Simulation summary

Within ωB97M-V//ωB97X-D3(BJ), the gas-phase dissociative electron attachment e⁻ + ZrCl2(NEtMe) → ZrCl2 + NEtMe⁻ (remark: not checked against measurements) is found to have a thermochemical threshold energy at 0 K of 3.51 eV.

Within ωB97M-V/SMD//B3LYP-D4, the aqueous cleavage of the B-F bond of [B(OH)F2-F]⁻ by water (3 further explicit waters, in pure water, dissociative path) (remark: this method missed its lab check) is found to have a Gibbs energy of the reactant complex relative to the separated reactants (25 °C) of 15.4 kJ/mol, a Gibbs energy of the intermediate relative to the separated reactants (with the bond broken and nothing in its place, 25 °C) of 83.7 kJ/mol and a Gibbs energy of the product complex relative to the separated reactants (25 °C) of 38.2 kJ/mol.

the reaction Al(CH3)3I(a) → Al(CH3)3(a) + I(a) on Al-terminated γ-TiAl(110) was studied in rev-vdW-DF2 (remark: this method missed its lab check; only an estimate, as no saddle converged), where its activation barrier from the adsorbed reactant equals 0.26 eV.

A Zn atom (bonded to 4 O at 1.93 to 2.02 Å) in amorphous Ga-Zn oxide (Ga:Zn = 1:1) (defect-free, quenched sample 1) was studied in HSE06 on r²SCAN geometries (remark: such values missed their lab check; a learned potential made the glass), where its quadrupole coupling C_Q of ⁶⁷Zn equals 15.8 MHz.

polar Pca2₁ ZrO2 containing Bi on 12.5% of cation sites together with compensating O-site vacancies on 3.12% of O sites (zero pressure, one Zr28Bi4O62 SQS) was studied in hybrid DFT (HSE06) (remark: not checked against measurements), where its calculated band gap (counting any defect levels) equals 3.74 eV.

Within ωB97M-V//ωB97X-D3(BJ), the gas-phase dissociation SnMeI3⁻ → SnI3 + CH3⁻ (remark: not checked against measurements) is found to have a dissociation energy at 0 K of 4.77 eV.

A Mg substitutional on Ti (Mg(Ti)) in tetragonal STO (I4/mcm, tetragonal) (charge -1, spin 1/2, about C1 symmetry, nucleus: Mg with 6 O at 2.02 to 2.10 Å, part of the defect, 2.1 Å from the atom with the most spin) was studied in DD-PBE0 on HSE06 geometries (remark: this charge is never the stable one; some of the distortion may be the host's own; the isotropic part lacks core polarization), where its isotropic ²⁵Mg hyperfine coupling a equals 0.64 MHz and its axial ²⁵Mg hyperfine coupling b (A∥ = a + 2b) equals -0.42 MHz.

Within r²SCAN+rVV10, H2S adsorbed on a bare RuO2(110) slab (coverage 0.85 per nm², reacted: split into SH (on Ru) and H (on O), 1 S-H bond opened) (remark: this method missed its lab check; the slab's magnetism is unchecked; the slab's magnetism is probably much exaggerated; other products may be lower) is found to have a reactive adsorption energy from the gas (negative if exothermic) of -2.00 eV.

Within a collision-limit estimate on r²SCAN-D4//PBE0-D3(BJ), the gas-phase reaction PH2(OH) → PH2 + OH (remark: not checked against measurements) is found to have a log10 of an upper bound on the high-pressure rate constant in s⁻¹ (200 °C) of -21.3, a log10 of an upper bound on the high-pressure rate constant in s⁻¹ (300 °C) of -14.5 and a log10 of an upper bound on the high-pressure rate constant in s⁻¹ (400 °C) of -9.7.

Within DFT-PBEsol, La,Al-codoped polar orthorhombic (Pca2_1) ZrO2 with La on 6.25% and Al on 6.25% of the cation sites and compensating vacancies on 3.12% of the O sites (zero pressure, one Zr28La2Al2O62 SQS) (remark: not checked against measurements; the polar phase is strongly distorted) is found to have a mean optical permittivity of 5.29.

the gas-phase ion-pair formation e⁻ + Ni(CO)2(SMe2) → Ni(CO)2⁻ + Me2S⁺ + e⁻ was studied in B2GP-PLYP-D3(BJ)//ωB97X-D3(BJ) (remark: not checked against measurements; the double hybrid and the other functionals disagree; spin-contaminated), where its thermochemical threshold energy at 0 K equals 11.30 eV.

Within r²SCAN+rVV10, SiH4 adsorbed on Ge(100)-(2×1), with one H on each dimer atom (coverage 0.78 per nm², intact) is found to have a shortest nonbonded distance from adsorbate Si to surface H of 2.99 Å and a largest change in Si-H bond length on adsorption of 0.004 Å.